formula, case, theory, remark, result
ZrO2:Te (12.5 cat%) in the monoclinic P21/c phase, "zero stress, one Zr28Te4O64 special quasirandom structure (SQS)", r2SCAN+rVV10, not checked against measurements, "pseudocubic lattice parameter, shortest axis 5.178 Å; intermediate pseudocubic lattice parameter 5.222 Å; pseudocubic long-axis length 5.377 Å"
vapor-phase ligand metathesis of NbCl5 with SiH2I2 giving NbCl4I and SiH2ClI, -, transition-state theory with Eckart tunneling on PW6B95-D3(BJ)//ωB97X-D3(BJ), not checked against measurements, log10 of the high-pressure-limit rate constant (cm³ molecule⁻¹ s⁻¹) at 100 °C -23.2; log10 of the high-pressure-limit rate constant (cm³ molecule⁻¹ s⁻¹) at 200 °C -21.5; log10 of the high-pressure-limit rate constant (cm³ molecule⁻¹ s⁻¹) at 300 °C -20.4; log10 of the high-pressure-limit rate constant (cm³ molecule⁻¹ s⁻¹) at 400 °C -19.6
Mo(110) (clean surface), "Cl atom (bonded to 3 Mo of the surface; one of 4 alike) of reacted MoCl5 (split into ClMo (on Mo) and 4 × Cl (on Mo)), surface coverage 0.89 nm⁻²", r2SCAN+rVV10, other products may be lower, closest Cl–Mo contact distance to the surface 2.47 Å; maximum Cl–Mo bond distance to the substrate 2.59 Å; z − z(top heavy atom of the adsorbate-free surface) 2.0 Å
clean TiN(100) surface, "reaction Ru(EtCp)(dmpd) → Ru(EtCp)* + dmpd* (Ru(EtCp)(dmpd) = (2,4-dimethylpentadienyl)(ethylcyclopentadienyl)ruthenium) at a full inhibitor layer of acetic acid (bound by AcOH → C2H3O2* + ½ H2; 5.6 per nm²), 1.78 nm² surface unit cell, gas-phase pressure of 10 Pa", transition-state theory on r2SCAN+rVV10, "not checked against measurements; from a constrained structure, not a true saddle; its electronic state is in doubt; the final products' energy is unknown; with estimated vibrations", "base-10 logarithm of the per-site net rate in s⁻¹ at 150 °C, assuming no competing reactions -80.1; base-10 logarithm of the per-site net rate in s⁻¹ at 250 °C, assuming no competing reactions -65.1; base-10 logarithm of the per-site net rate in s⁻¹ at 350 °C, assuming no competing reactions -54.8"
Cu at the coincidence interface between Rh(111) and bcc Ta(110), "substituting on the most compressed Rh site, one solute atom per 0.75 nm², matched at 6:5 surface cells, rotated by 19.5°, Ta strained by -0.4% and -2.4%", r²SCAN, "not checked against measurements; an idealized interface, with no sites tried inside the Ta", "solute segregation energy, referenced to a substitutional site in bulk Rh (negative values favour segregation) -0.06 eV"
Ru(0001) (clean surface), "Cl atom (in Cl2Si; bonded to Si) of reacted SiHCl3 (split into Cl2Si (on Ru), H (on Ru) and Cl (on Ru)), surface coverage 0.99 nm⁻²", r2SCAN on r2SCAN+rVV10 geometries, other products may be lower, "Bader charge on Cl in the ground state -0.74 e; Cl Bader charge (core-hole state, incl. hole charge) -0.07 e; Bader electrons gained by the adsorbate upon core-hole creation (overestimates the charge transfer) 0.83"
"e + SeH(SiH3) → SiH3 + SeH+ + 2e (dissociative ionization, gas phase)", -, ωB97M-V//ωB97X-D3(BJ), not checked against measurements, minimum energy thermochemically required for the reaction at 0 K 12.98 eV
hydroxylated m-ZrO2(-111) with 4.5 × 10¹⁴ bridging OH/cm², "reaction MoCl5 → MoCl4* + Cl* at a full inhibitor layer of acetylacetone (enol) (bound by Hacac + OH* → C5H7O2* + H2O; 3.0 per nm²), A = 1.33 nm² per cell", rev-vdW-DF2//r2SCAN+rVV10, not checked against measurements, E(adsorbed products) − E(separated reactants) 0.48 eV
Br-loss channel forming CoBr2⁻ in DEA to gaseous CoBr3, -, r2SCAN-D4//ωB97X-D3(BJ), not checked against measurements, minimum energy thermochemically required for the reaction at 0 K -0.51 eV
gaseous Ni(NH3), name: amminenickel, ωB97M-V//ωB97X-D3(BJ), -, Ni 3d AO contribution to the excess-electron MO (fragmented anion) 95 %; spatial extent (rms radius) of the excess-electron orbital in the fragmented anion 0.9 Å
F⁻-induced Ge-Ge bond breaking in GeH2F-GeH3 (a germanium cluster model) in water, "3 extra explicit H2O, [etchant] = 1 M, direct route, no adduct", PBE0-D3(BJ)/SMD//B3LYP-D4, this method missed its lab check; the change with temperature is unreliable; ωB97M-V's barriers for Ge and SiGe are far above those from measured etch rates, log10 of the per-bond transition state theory rate in s⁻¹ at 80 °C in 1 M etchant -7.8
"tetragonal (P42/nmc) Hf0.5Zr0.5O2 doped with Y on 6.25% of the cation sites, with compensating vacancies on 1.56% and uncompensated vacancies on 1.56% of the O sites", "zero stress, one Hf15Zr15Y2O62 special quasirandom structure (SQS)", r2SCAN+rVV10, -, "mean Y charge state from Bader partitioning, positive for electron loss 2.26 e; mean Hf charge state from Bader partitioning, positive for electron loss 2.73 e; mean Zr charge state from Bader partitioning, positive for electron loss 2.62 e; mean O charge state from Bader partitioning, positive for electron loss -1.37 e"
pristine W(110) compared with an amorphous Si3N4 surface carrying 4.3 NH2 and 4.3 NH groups per nm², "initial uptake of Mo(CO)6 after the inhibitor acetic acid (100 Pa; a full layer wherever it stays), 10 Pa precursor partial pressure", transition-state theory on r2SCAN+rVV10 (no better than guessing on published processes), "this method missed its lab check on sticking probabilities; first steps on ideal surfaces, not a film's selectivity; one patch of a glass that a learned potential made; the slab has a lower form; this approach missed its lab check on selectivity; uptake on W(110) may be too low", log10 of the uptake rate ratio of W(110) to Si3N4 at 150 °C -4.6; log10 of the uptake rate ratio of W(110) to Si3N4 at 250 °C -4.1; log10 of the uptake rate ratio of W(110) to Si3N4 at 350 °C -3.8
"ZrO2, tetragonal, S.G. P42/nmc, 12.5% of cation sites occupied by Si", "zero stress, one Zr28Si4O64 special quasirandom structure (SQS)", HSE06, "not checked against measurements; the tetragonal cell is distorted, and is tetragonal only on average", theoretical Eg (counting any defect levels) 5.6 eV
"amorphous mixed oxide of indium, gallium and zinc in the atomic proportions 1:2:1", "Ga atom (bonded to 5 O; 3.25 Å from the defect) at an O vacancy holding one H (charge -1; as H on metal; the missing O was bonded to 1 In, 1 Ga and 1 Zn; nearest metals Ga at 1.7 Å, In at 2.1 Å, Zn at 2.5 Å, Ga at 2.9 Å and Ga at 3.1 Å)", r²SCAN, "such values missed their lab check; a learned potential made the glass; it may ionize in a larger cell; metals trap two of the electrons, and in HSE06 such forms are almost never as stable as charge +1", ⁷¹Ga QCC (C_Q) 8.5 MHz; quadrupolar asymmetry parameter ηQ 0.80
an adlayer of atomic C on Al-terminated γ-TiAl(110), 1.37 nm² cell, rev-vdW-DF2, -, φ (coverage 0.7 nm⁻²) 4.26 eV; average Bader charge per adsorbate at a coverage of 0.7 nm⁻² -2.17 e